Computed values

[DD-PBE0 on HSE06 geometries] bixbyite In2O3 [Ia-3], complex of a Mo substitutional on In and the O self-interstitial (Mo(In)–O(i)), charge 0, spin 1/2, on the In site with 6 O at a mean 2.19 Å, about C1 symmetry, nucleus: In with 6 O at 2.13 to 2.24 Å, 3.42 Å from the atom with the most spin (remark: the isotropic part lacks core polarization): ¹¹⁵In isotropic hyperfine constant = 180 MHz, b(¹¹⁵In) (A∥ = a + 2b) = 3.06 MHz
[r2SCAN on HSE06 geometries] monoclinic HfO2 [P21/c], In on Hf's site next to Sc on Hf's site, charge -1, spin 1/2, about C1 symmetry, nucleus: In with 7 O at 2.10 to 2.40 Å, part of the defect, 2.4 Å from the atom with the most spin (remark: a lower, rearranged state exists; the isotropic part lacks core polarization): ¹¹⁵In isotropic hyperfine constant = -145 MHz, b(¹¹⁵In) (A∥ = a + 2b) = 3.48 MHz
[DD-PBE0 on HSE06 geometries] zinc-blende InP [F-43m], Si on P's site, charge 0, spin 1/2, about Cs symmetry, nucleus: In with 3 P at 2.54 to 2.56 Å and 1 Si at 2.65 Å, 2.65 Å from the atom with the most spin (remark: sensitive to the k-mesh; rough, as it's sensitive to the k-mesh; the isotropic part lacks core polarization): ¹¹⁵In isotropic hyperfine constant = -5.87 MHz, b(¹¹⁵In) (A∥ = a + 2b) = 45.7 MHz
[HSE06] Si, complex of an In substitutional and a Pt substitutional (In(Si)–Pt(Si)), charge 0, spin 1/2, about Cs symmetry, nucleus: In with 3 Si at 2.54 to 2.55 Å and 1 Pt at 2.63 Å, part of the defect, 3.95 Å from the atom with the most spin (remark: the isotropic part lacks core polarization): ¹¹⁵In isotropic hyperfine constant = -79.9 MHz, b(¹¹⁵In) (A∥ = a + 2b) = 6.67 MHz
[r2SCAN on HSE06 geometries] wurtzite GaN [P63mc], In on Ga's site next to Mg on Ga's site, charge 0, spin 1/2, about C1 symmetry, nucleus: In with 4 N at 2.07 to 2.13 Å, part of the defect, 4.6 Å from the atom with the most spin (remark: may not be the lowest state of this charge; the cell is far too small for this state; sensitive to the k-mesh; the isotropic part lacks core polarization): ¹¹⁵In isotropic hyperfine constant = -45.2 MHz, b(¹¹⁵In) (A∥ = a + 2b) = 2.37 MHz
[HSE06] rutile SnO2 [P4_2/mnm], complex of a F substitutional on O and an In substitutional on Sn (F(O)–In(Sn)), charge +1, spin 1/2, about Cs symmetry, nucleus: In with 5 O at 2.06 to 2.29 Å and 1 F at 2.32 Å, part of the defect, 2.29 Å from the atom with the most spin (remark: the isotropic part lacks core polarization): ¹¹⁵In isotropic hyperfine constant = -51.6 MHz, b(¹¹⁵In) (A∥ = a + 2b) = -1.94 MHz
[PBEsol on HSE06 geometries] InGaZnO4 [P2/m], complex of a Li substitutional on Zn and a Mg substitutional on Zn (Li(Zn)–Mg(Zn)), Ga and Zn ordered in rows, charge 0, spin 1/2, about C1 symmetry, nucleus: In with 6 O at 2.14 to 2.26 Å, 3.11 Å from the atom with the most spin (remark: the isotropic part lacks core polarization): ¹¹⁵In isotropic hyperfine constant = -16.8 MHz, b(¹¹⁵In) (A∥ = a + 2b) = -0.28 MHz